DFT results

formula & space group & system & theory & result \\
\hline
MgIn3 & Pm-3m & (111) surface, 5.4 Å film & PBE & average nearest-neighbour interatomic distance 3.220 Å; z$_{max}$ − z$_{min}$ of the slab's atomic positions 2.823 Å; minimum atomic pair distance r$_{min}$ 3.220 Å \\
Si3CGe2 & Imm2 & (100) surface, 3.6 Å film & PBEsol & average nearest-neighbour interatomic distance 1.989 Å; z$_{max}$ − z$_{min}$ of the slab's atomic positions 2.867 Å; minimum atomic pair distance r$_{min}$ 1.801 Å \\
PbO & P4/nmm & nanosheet, 3 layers & rVV10 & average nearest-neighbour interatomic distance 2.362 Å; height difference Δz between the highest and lowest atoms 12.51 Å; avg. interlayer spacing 5.052 Å \\
C54-TiSi$_{2}$ & - & (100)-oriented surface, 3.6 Å film & PBEsol & average nearest-neighbour interatomic distance 2.454 Å; z$_{max}$ − z$_{min}$ of the slab's atomic positions 2.221 Å; minimum atomic pair distance r$_{min}$ 2.440 Å \\
face-centered cubic Ag & - & (111)-oriented surface, 7.0 Å film & PBEsol & average nearest-neighbour interatomic distance 2.853 Å; z$_{max}$ − z$_{min}$ of the slab's atomic positions 4.649 Å; minimum atomic pair distance r$_{min}$ 2.853 Å \\
TaMoTeSe3 & - & sheet & PBEsol & average nearest-neighbour interatomic distance 2.571 Å; height difference Δz between the highest and lowest atoms 3.544 Å; a-axis length 3.401 Å; unit cell dimension b 5.903 Å; mean bond length at the Te site for 3-fold coordination 2.730 Å; mean bond length at the Se site for 3-fold coordination 2.555 Å \\
B2 FeRh & Pm$\bar{3}$m & (110)-oriented surface, 8.5 Å film & PBE & average nearest-neighbour interatomic distance 2.561 Å; z$_{max}$ − z$_{min}$ of the slab's atomic positions 6.471 Å; minimum atomic pair distance r$_{min}$ 2.516 Å \\
TlGaS$_{2}$ & P3m1 & nanosheet, 4 layers & PBE+D3(BJ) & average nearest-neighbour interatomic distance 2.483 Å; height difference Δz between the highest and lowest atoms 28.68 Å; avg. interlayer spacing 7.887 Å \\
AgIn2 & P-3m1 & (10-11) surface, 10.7 Å film & PBE & average nearest-neighbour interatomic distance 2.886 Å; z$_{max}$ − z$_{min}$ of the slab's atomic positions 10.34 Å; minimum atomic pair distance r$_{min}$ 2.814 Å \\
B1 HfN & - & (001)-oriented surface, 4.5 Å film & PBEsol & average nearest-neighbour interatomic distance 2.201 Å; z$_{max}$ − z$_{min}$ of the slab's atomic positions 2.298 Å; minimum atomic pair distance r$_{min}$ 2.201 Å \\
marcasite-type OsP$_{2}$ & - & (010)-oriented surface, 17.7 Å film & r2SCAN & average nearest-neighbour interatomic distance 2.259 Å; z$_{max}$ − z$_{min}$ of the slab's atomic positions 16.35 Å; minimum atomic pair distance r$_{min}$ 2.211 Å \\
Li$_{2}$MgAg$_{4}$Zn & R$\bar{3}$m & (10$\bar{1}$0)-oriented surface, 5.3 Å film & PBE & average nearest-neighbour interatomic distance 2.714 Å; z$_{max}$ − z$_{min}$ of the slab's atomic positions 3.917 Å; minimum atomic pair distance r$_{min}$ 2.669 Å \\